compound, space group, case, theory, remark, net magnetization [μ_B/atom]
Mg2FeTaN4, P2/m, -, DFT (PBEsol), not the ground state, 0.0
Pb2CoTeO6, R-3, -, HSE12s, -, 0.3
cubic Laves phase EuRh2, -, -1.2% (001) biaxial strain, WC, -, 2.1
SrFe2Se6, P-31m, at 1 GPa, DFT-LDA, "doubtful: the cells may differ in a second way, such as a distortion that only some of them made, so their differences needn't come from the stated change", 0.2
Mn5Fe2Pt3, P4/mmm, -, hybrid DFT (HSE06), -, 2.1
MnRu2As, P4/mmm, spins parallel, DFT-LDA, -, 0.9
EuNi, Cmcm, -, DFT (PBEsol), -, 3.5
MgVF6, C2/m, +1% (100) biaxial strain, DFT (r2SCAN), -, 0.1
Ti4CoCu, P4/mmm, -, LDA (VWN), -, 0.0
cubic CsMnCl3, -, +3% (001) biaxial strain, hybrid DFT (HSE06), -, 0.0
CeRu2Si2, I4/mmm, -, DFT (PBEsol), -, 0.1
K3MnSi2O7, P-1, -, PBE+U, -, 0.3